Computed values

t-Hf0.5Zr0.5O2 (101) slab in vacuum (P42/nmc, 6 cation layers), orientation referred to a 3.6 × 3.6 × 5.2 Å cell, alternate Hf and Zr planes, clean slab, 2 Ga replacing Hf and 1 O vacancy per 45 Å² lateral cell, dopants at the surface cation layer by PBEsol on r2SCAN+rVV10 geometries (remark: not checked against measurements; the doped film is only metastable) → E_sol per Ga (β-Ga2O3 → monoclinic HfO2) 0.192 eV per Ga, vacuum-level offset of the doped film minus that of the undoped film (dopant-side face relative to the opposite face) 0.02 eV
free-standing wurtzite (P6_3mc) AlN(0001) slab with 7 cation layers, 2×2 cell (33 Å²), OH⁻ on the +P face and H⁺ on the −P face, 3 each, 1 Ga-for-Al substitution(s) in the middle layers by LDA on r2SCAN+rVV10 geometries (remark: not checked against measurements) → solution energy (taking up wurtzite GaN and giving off wurtzite AlN) 0.008 eV per Ga
unsupported 6-cation-layer ZrO2 (001) slab cleaved from the monoclinic P21/c phase, 2×1 surface cell, unpassivated surfaces, 2 Ga_Zr and 1 V_O per 54 Å² supercell, dopants in the first (outermost) cation layer by r2SCAN+rVV10 (remark: not checked against measurements) → E_sol per Ga (β-Ga2O3 → monoclinic ZrO2) 0.000 eV per Ga, vacuum-level offset of the doped film minus that of the undoped film (dopant-side face relative to the opposite face) -0.03 eV